{"formula": "ScRhSi", "sg": "Pnma, orthorhombic", "xc": "r²SCAN", "bulk resistivity at room temperature [micro-ohm cm]": 45.0}
{"formula": "InGaF6", "sg": "R-3, rhombohedral", "case": "300 K", "xc": "r²SCAN", "cutoff frequency for 50% of the phonon heat transport in 100 nm grains [cm^-1]": 65, "cutoff frequency for 90% of the phonon heat transport in 100 nm grains [cm^-1]": 228}
{"formula": "tantalum pentafluoride (TaF5)", "sg": "Pnma, orthorhombic", "xc": "r2SCAN+rVV10", "specific heat at constant volume at 298 K [J/g·K]": 0.437}
{"formula": "BaGa2Se4", "sg": "Cccm, orthorhombic", "case": "electrons", "xc": "HSE06+SOC", "thermopower at 300 K for a doping level of 1e+18 cm⁻³ [μV/K]": -363, "thermopower at 300 K for a doping level of 1e+19 cm⁻³ [μV/K]": -177, "thermopower at 300 K for a doping level of 1e+20 cm⁻³ [μV/K]": -52}
{"formula": "Ti2Pt2InSb", "sg": "I-42d, tetragonal", "case": "300 K", "xc": "r²SCAN", "median MFP of heat-carrying phonons [nm]": 150, "median phonon group velocity (heat-carrying modes) [km s⁻¹]": 2.4, "median τph (heat carriers) [ps]": 43}
{"formula": "La5GaSe8", "sg": "I-4, tetragonal", "case": "holes", "xc": "r2SCAN+SOC", "thermopower at 600 K for a doping level of 1e+18 cm⁻³ [μV/K]": 636, "thermopower at 600 K for a doping level of 1e+19 cm⁻³ [μV/K]": 438, "thermopower at 600 K for a doping level of 1e+20 cm⁻³ [μV/K]": 243, "thermopower at 600 K for a doping level of 1e+21 cm⁻³ [μV/K]": 69}
{"formula": "YCu3S3", "sg": "P-31m, trigonal", "case": "electrons", "xc": "r2SCAN+SOC", "maximum power factor divided by relaxation time at 300 K [×10¹⁰ W/(m K² s)]": 17, "maximum power factor divided by relaxation time at 600 K [×10¹⁰ W/(m K² s)]": 42, "maximum power factor divided by relaxation time at 900 K [×10¹⁰ W/(m K² s)]": 62}
{"formula": "C2H3CuN4S", "sg": "P21/c, monoclinic", "case": "electrons", "xc": "r2SCAN+SOC", "remark": "The electrons are so heavy that they may hop rather than move in bands, which the calculation assumes", "thermopower at 300 K for a doping level of 1e+18 cm⁻³ [μV/K]": -770, "thermopower at 300 K for a doping level of 1e+19 cm⁻³ [μV/K]": -572, "thermopower at 300 K for a doping level of 1e+20 cm⁻³ [μV/K]": -373, "thermopower at 300 K for a doping level of 1e+21 cm⁻³ [μV/K]": -170}
{"formula": "4H-lead iodide", "case": "300 K", "xc": "r2SCAN+rVV10", "median velocity of phonons carrying heat along the best-conducting direction [km s⁻¹]": 0.82, "median lifetime of phonons carrying heat along the best-conducting direction [ps]": 10}
{"formula": "tristrontium aluminate (Sr3Al2O6)", "sg": "I4/mmm, tetragonal", "case": "300 K", "xc": "r²SCAN", "lattice thermal conductivity along the a axis [W/m·K]": 10, "κL along b [W/m·K]": 10, "LTC along the c-axis [W/m·K]": 6.3}
{"formula": "NiC6N2H4Br2", "sg": "Pmc21", "xc": "r2SCAN+rVV10", "formation enthalpy [eV per atom]": -0.08}
{"formula": "SrAs2O4", "sg": "C2/m, monoclinic", "xc": "r2SCAN+rVV10", "remark": "has imaginary modes; without LO-TO splitting", "top zone-centre optical mode [cm^-1]": 818}
{"formula": "CdZn4Se5", "sg": "R3m, rhombohedral", "xc": "r2SCAN+SOC", "intrinsic Seebeck coefficient at 900 K with DOS scattering [μV/K]": -723}
{"formula": "CdZn3O4", "sg": "P3m1, trigonal", "case": "electrons", "xc": "HSE06+SOC", "maximum power factor divided by relaxation time at 300 K [×10¹⁰ W/(m K² s)]": 2.0, "maximum power factor divided by relaxation time at 600 K [×10¹⁰ W/(m K² s)]": 5.3, "maximum power factor divided by relaxation time at 900 K [×10¹⁰ W/(m K² s)]": 9.4}
{"formula": "Mg2VO2(BO3)", "sg": "Pbam", "xc": "r2SCAN+U and HSE06", "static dielectric constant ε0": 9.0}
{"formula": "ThPd2Si2", "sg": "I4/mmm, tetragonal", "xc": "r²SCAN", "(1/ρ)(dρ/dT) at 300 K [% per K]": 0.36, "77 K resistivity [micro-ohm cm]": 3.1, "8 nm wire resistivity at 300 K along the best of three axes [micro-ohm cm]": 21, "current-weighted carrier mean free path ℓ (300 K) [nm]": 7.8, "transport relaxation time τtr (Drude model, 300 K) [fs]": 11, "electronic contribution to the thermal conductivity at 300 K (Wiedemann–Franz law) [W/m·K]": 41}
{"formula": "Ge2TeS2", "sg": "Cc, monoclinic", "xc": "HSE06+SOC", "intrinsic conductivity normalised by the scattering time τ along the axis of highest σ at 900 K [×10¹⁸ per Ω m s]": 0.00020, "undoped σ/τ along the second-best conducting axis at 900 K [×10¹⁸ per Ω m s]": 0.00011, "lowest principal conductivity over scattering time at 900 K without doping [×10¹⁸ per Ω m s]": 3.7e-05}
{"formula": "BaNi2S4", "sg": "P21/m", "case": "at 300 K", "xc": "r²SCAN", "lattice contribution to the thermal conductivity along a within one grain of size 100 nm [W/m·K]": 3.4, "κL ∥ b (within one 100 nm grain) [W/m·K]": 4.6, "c-axis lattice thermal conductivity of a single 100 nm grain [W/m·K]": 1.9}
{"formula": "arsenopyrite-type RuSbS", "case": "600 K", "xc": "r²SCAN", "lattice component of thermal conductivity (κl) [W/m·K]": 10, "lattice thermal conductivity κ_pure of isotopically pure material [W/m·K]": 10, "phonon thermal conductivity κph in grains of size 100 nm [W/m·K]": 5.7, "thermal diffusivity α (lattice only) [mm²/s]": 4.6, "CV [MJ/(m³ K)]": 2.18, "heat-capacity-weighted anharmonic linewidth-to-frequency ratio in percent": 0.83}
{"formula": "AgC2O2", "sg": "P21/c", "xc": "r2SCAN+SOC", "S (undoped, highest-σ direction, 900 K) [μV/K]": -759, "900 K undoped thermopower along the axis of second-highest σ [μV/K]": -764, "undoped Seebeck coefficient along the third-best conducting direction at 900 K [μV/K]": -677}
{"formula": "CaMg(AsO4)F", "sg": "C2/c, monoclinic", "case": "electrons", "xc": "HSE06+SOC", "maximum power factor divided by relaxation time at 300 K [×10¹⁰ W/(m K² s)]": 2.8, "maximum power factor divided by relaxation time at 600 K [×10¹⁰ W/(m K² s)]": 7.8, "maximum power factor divided by relaxation time at 900 K [×10¹⁰ W/(m K² s)]": 14}
{"formula": "Pt3In7", "sg": "Im-3m", "case": "holes", "xc": "HSE06+SOC", "thermopower at 600 K for a doping level of 1e+18 cm⁻³ [μV/K]": -3, "thermopower at 600 K for a doping level of 1e+19 cm⁻³ [μV/K]": -3, "thermopower at 600 K for a doping level of 1e+20 cm⁻³ [μV/K]": -3, "thermopower at 600 K for a doping level of 1e+21 cm⁻³ [μV/K]": -5}
{"formula": "Ba4AgCuO6", "sg": "Cmcm, orthorhombic", "case": "300 K", "xc": "r²SCAN", "cutoff frequency for 50% of the phonon heat transport in 100 nm grains [cm^-1]": 54, "cutoff frequency for 90% of the phonon heat transport in 100 nm grains [cm^-1]": 210}
{"formula": "BaGa2O3S", "sg": "Imm2, orthorhombic", "xc": "r²SCAN", "r.m.s. amplitude of vibration of barium parallel to the a axis at 298 K [angstrom]": 0.097, "root-mean-square displacement of barium atoms along b at 298 K [angstrom]": 0.109, "root-mean-square displacement of barium along the c axis at 298 K [angstrom]": 0.095, "r.m.s. amplitude of vibration of gallium parallel to the a axis at 298 K [angstrom]": 0.085, "root-mean-square displacement of gallium atoms along b at 298 K [angstrom]": 0.089, "root-mean-square displacement of gallium along the c axis at 298 K [angstrom]": 0.079}
{"formula": "cristobalite-type boron arsenate", "case": "electrons", "xc": "HSE06+SOC", "thermopower at 900 K for a doping level of 1e+18 cm⁻³ [μV/K]": -579, "thermopower at 900 K for a doping level of 1e+19 cm⁻³ [μV/K]": -382, "thermopower at 900 K for a doping level of 1e+20 cm⁻³ [μV/K]": -194, "thermopower at 900 K for a doping level of 1e+21 cm⁻³ [μV/K]": -61}
{"formula": "CaGa2Se2S2", "sg": "Cccm, orthorhombic", "case": "holes", "xc": "r2SCAN+SOC", "thermopower at 600 K for a doping level of 1e+18 cm⁻³ [μV/K]": 632, "thermopower at 600 K for a doping level of 1e+19 cm⁻³ [μV/K]": 434, "thermopower at 600 K for a doping level of 1e+20 cm⁻³ [μV/K]": 242, "thermopower at 600 K for a doping level of 1e+21 cm⁻³ [μV/K]": 87}
{"formula": "HfS2", "sg": "R-3m", "case": "at 300 K", "xc": "r2SCAN+rVV10", "lattice component of thermal conductivity (κl) [W/m·K]": 13, "lattice thermal conductivity κ_pure of isotopically pure material [W/m·K]": 13, "phonon thermal conductivity κph in grains of size 100 nm [W/m·K]": 6.3, "thermal diffusivity α (lattice only) [mm²/s]": 7.9, "CV [MJ/(m³ K)]": 1.63, "heat-capacity-weighted anharmonic linewidth-to-frequency ratio in percent": 3.2}
{"formula": "Nd3MnAlS7", "sg": "P63, hexagonal", "xc": "r2SCAN and HSE06", "remark": "signs depend on the cell's orientation", "piezoelectric charge constant (d14) [pC/N]": -1.1, "piezoelectric charge constant (d15) [pC/N]": 1.4, "piezoelectric charge constant (d31) [pC/N]": 14.3, "piezoelectric charge constant (d33) [pC/N]": -41.8}
{"formula": "CsC4O2N2H3S", "sg": "C2/m, monoclinic", "xc": "r²SCAN", "Cs-projected ⟨ωph⟩ [cm^-1]": 52, "C-projected ⟨ωph⟩ [cm^-1]": 906, "O-projected ⟨ωph⟩ [cm^-1]": 479, "N-projected ⟨ωph⟩ [cm^-1]": 755, "H-projected ⟨ωph⟩ [cm^-1]": 1702, "S-projected ⟨ωph⟩ [cm^-1]": 235}
{"formula": "BeGeN2", "sg": "I-42d, tetragonal", "case": "300 K", "xc": "r²SCAN", "median MFP of heat-carrying phonons [nm]": 260, "median phonon group velocity (heat-carrying modes) [km s⁻¹]": 4.9, "median τph (heat carriers) [ps]": 51}
{"formula": "Hf2TiS6", "sg": "C2/m, monoclinic", "case": "300 K", "xc": "r2SCAN+rVV10", "lattice contribution to the thermal conductivity along a within one grain of size 100 nm [W/m·K]": 1.3, "κL ∥ b (within one 100 nm grain) [W/m·K]": 4.3, "c-axis lattice thermal conductivity of a single 100 nm grain [W/m·K]": 1.8}
{"formula": "W3MoSe4S4", "sg": "P3m1, trigonal", "xc": "HSE", "electronic dielectric constant": 11.2, "RI": 3.34, "refractive index anisotropy (Δn)": 1.342, "normal-incidence reflectance below the band gap": 0.291, "optical polarizability [Å³ per formula unit]": 42.8}